DFT results

| Crystal | Space group | Functional | Remark | Magnetic moment [Bohr magnetons per atom] |
|---|---|---|---|---|
| In$_{2}$Ta$_{2}$O$_{5}$ | Pm, no. 6 | r2SCAN | - | 0.00 |
| TlInO$_{4}$H$_{2}$ | R$\bar{3}$m, no. 166 | r2SCAN+rVV10 | - | 0.00 |
| AlSn$_{3}$Sb$_{3}$ | P6$_{3}$/mmc, no. 194 | r2SCAN+rVV10 | - | 0.00 |
| BaSrIn$_{2}$Se$_{5}$ | Cmcm, no. 63 | r2SCAN | - | 0.00 |
| NiBe$_{2}$ | P$\bar{3}$m1, no. 164 | PBEsol | - | 0.00 |
| MoRh$_{2}$Cu | Pmc2$_{1}$, no. 26 | r2SCAN | - | 0.00 |
| CaMgFeTe$_{3}$ | Cm, no. 8 | r2SCAN | the magnetic order is undecided | 0.04 |
| Pt$_{2}$Se | P4/nmm, no. 129 | r2SCAN+rVV10 | - | 0.00 |
| In$_{2}$MoO$_{3}$ | P$\bar{1}$, no. 2 | r2SCAN | the magnetic order is undecided | 0.03 |
| TiTa3C | P2/m | r2SCAN | the magnetic order is undecided | 0.03 |
| Ca4SiO2 | I4/mmm | r2SCAN | - | 0.00 |
| Zr$_{6}$AlGe | Cm, no. 8 | r2SCAN | - | 0.00 |
| ThFe | P2$_{1}$/m, no. 11 | PBEsol | - | 0.00 |
| Ti$_{3}$CrCo$_{4}$Si$_{4}$ | Pm, no. 6 | r2SCAN | - | 0.00 |
| Y$_{3}$NiBSe$_{7}$ | P6$_{3}$, no. 173 | r2SCAN | - | 0.00 |
| Fe$_{21}$Ga$_{7}$O$_{40}$ | P$\bar{1}$, no. 2 | r2SCAN+U | - | 0.60 |